First-principles data

| Crystal | Symmetry | Case | Theory | Remark | Result |
|---|---|---|---|---|---|
| HgCdZnO3 | C2/m | - | DFT (PBEsol) | - | Hill shear modulus 17.67 GPa; E_VRH 48.92 GPa; max. Γ phonon freq. (computed cell) 630.5 cm⁻¹; VRH Poisson's ratio 0.385; longitudinal acoustic velocity (polycrystalline average) 3.246 km s⁻¹; transverse sound velocity vt of the polycrystalline aggregate 1.405 km s⁻¹ |
| Mo5V3 | P4/mmm | substitutional W on the vanadium site (site 1 of 2), 1 of 12 replaced | DFT (PBEsol) | - | mean density of states in a window of roughly ±0.4 eV centred on EF 0.586 states/eV per atom |
| IrRhCuSi | F-43m | neutral Rh-on-Si antisite, 32-atom cell | HSE06 hybrid DFT | - | mean density of states in a window of roughly ±0.4 eV centred on EF 0.301 states/eV per atom |
| NiAuSb | F-43m | (110) surface plane, film thickness 8.5 Å | r²SCAN+rVV10 | - | mean density of states in a window of roughly ±0.2 eV centred on EF 0.527 states/eV per atom |
| YAgIn5 | P4/mmm | Cd substituting for In (12-fold site), 1 in 20 | HSE12s | - | mean density of states in a window of roughly ±0.4 eV centred on EF 0.364 states/eV per atom |
| Ir2Ta2La | I4/mmm | neutral vacancy on the La sublattice, 25 atoms per supercell, pure elements as reference | optB88-vdW | doubtful: it includes the strain energy of another functional's geometry | ΔEf 4.04 eV |
| InZr3C | Pm-3m | substitutional Nb on the Zr site, x_Nb = 8.33% | HSE06 hybrid DFT | doubtful: the cells may differ in a second way, such as a distortion that only some of them made, so their differences needn't come from the stated change | mean density of states in a window of roughly ±0.4 eV centred on EF 0.418 states/eV per atom |
| Hf4BC3 | Pm-3m | neutral vacancy on the Hf sublattice (next to 6 C), 32 atoms per supercell, pure elements as reference | MACE-MPA-0 (machine-learned potential) | - | ΔEf 7.93 eV |
| Au3Ni2Ti3 | P-62m | substitutional Hf on the Ti site, 1 of 9 replaced | r2SCAN meta-GGA | - | lattice parameter along the a axis 6.775 Å; unit-cell edge length c 3.094 Å; mean distance between the dopant and its 12 nearest neighbours 2.878 Å; relative variation of the volume per atom 1.372 % |
| Al4FeY | Pmma | - | PET-OMat-S (machine-learned potential) | - | Hill shear modulus 63.46 GPa; E_VRH 155.0 GPa; VRH Poisson's ratio 0.221; longitudinal acoustic velocity (polycrystalline average) 6.610 km s⁻¹; transverse sound velocity vt of the polycrystalline aggregate 3.954 km s⁻¹; Debye temperature derived from elastic moduli 504.4 K |
| Sb2SeTe2 | Pnma | neutral vacancy on the Sb sublattice (2-fold site), 40 atoms per supercell, pure elements as reference | DFT-LDA | doubtful: it includes the strain energy of another functional's geometry | ΔEf 1.59 eV |
| c-boron nitride | - | substitutional Fe on the B site, 1 of 27 replaced | DD-PBE0 | - | calculated energy gap between occupied and unoccupied states 3.326 eV; total spin moment ms of the cell 4.999 μ_B; largest single-site spin moment (m_max) 3.874 μ_B |
| YPtP | P-6m2 | - | r2SCAN meta-GGA | - | mean density of states in a window of roughly ±0.2 eV centred on EF 0.360 states/eV per atom; avg. Fermi velocity vF 5.590 10⁵ m/s |
| Ga2Ni5Pt | I4/mmm | substitutional Al on the Ga site, 1 of 8 replaced | DFT (PBEsol) | - | mean density of states in a window of roughly ±0.4 eV centred on EF 0.963 states/eV per atom; spin polarization ratio near the Fermi energy -26.32 %; total spin moment ms of the cell 5.873 μ_B; largest single-site spin moment (m_max) 0.330 μ_B |
| Cs2KCr3Te6 | C2/m | - | HSE06 hybrid DFT | - | net magnetic moment μ 0.75 μB per atom |
| In5ScSb2Te4 | P1 | - | SevenNet-l3i5 (machine-learned potential) | - | Hill shear modulus 14.33 GPa; E_VRH 37.82 GPa; max. Γ phonon freq. (computed cell) 179.0 cm⁻¹; enthalpy of mixing ΔH_mix from the C2/c end members Sc3SbTe2 and In3SbTe2 -3.315 meV/atom; VRH Poisson's ratio 0.319; longitudinal acoustic velocity (polycrystalline average) 2.918 km s⁻¹ |
| β-moly disilicide | - | substitutional Nb on the Si site, 1 of 18 replaced | r²SCAN+SOC | doubtful: it includes the strain energy of another functional's geometry | substitution energy 2.23 eV |
| LiLa2FeO6 | R-3 | Y substituting for La, 1 in 8 | DFT (PBEsol) | not the ground state | calculated largest gap near EF 0.613 eV; calculated energy gap between occupied and unoccupied states 0.613 eV |
| HfRuFeGa | F-43m | neutral Fe vacancy, 32-atom cell | r2SCAN meta-GGA | - | average displacement of first-nearest-neighbor atoms away from the defect site -0.087 Å; largest displacement of a host atom 0.158 Å |
| CoRhZr2 | Cmcm | - | r2SCAN meta-GGA | - | calculated band-gap energy 0.00 eV |
| CoNiSi | Pnma | - | r2SCAN meta-GGA | - | mean density of states in a window of roughly ±0.4 eV centred on EF 0.766 states/eV per atom; Hill shear modulus 95.11 GPa; E_VRH 251.5 GPa; VRH Poisson's ratio 0.322; longitudinal acoustic velocity (polycrystalline average) 6.858 km s⁻¹; transverse sound velocity vt of the polycrystalline aggregate 3.513 km s⁻¹ |
| Ga2Zn2Pt2Mg | R-3m | (11-20) surface plane, film thickness 10.8 Å | SevenNet-0 (machine-learned potential) | - | γ_surf 0.79 J/m^2 |
| Hf2Ge | I4/mcm | (101) surface, 6.1 Å film | r2SCAN meta-GGA | - | mean nearest-neighbour distance 2.738 Å; film thickness measured between the outermost atomic centers 4.545 Å; minimum atomic pair distance r_min 2.690 Å |
| Nb2Pt | - | (101) film, about 12 Å thick, with Hf for the outermost Nb | r2SCAN meta-GGA | - | work function φ 4.04 eV |